Simulation summary

Calculations on a single O$_{2}$ molecule on a pristine free-standing InSe monolayer (dissociated and chemisorbed) with r²SCAN+rVV10 (remark: bonds of the sheet break open; one such state, which may not be the lowest) yield a distance of its centre of mass from the sheet's mid-plane of 0.00 Å, a Bader charge of the molecule's atoms together of -2.48 e, a shortest distance from the molecule's O to the sheet's In of 2.04 Å, a O-O distance between the molecule's formerly bonded atoms of 3.555 Å, a largest displacement of an atom of the sheet of 0.51 Å and a net spin moment of 0.00 μB.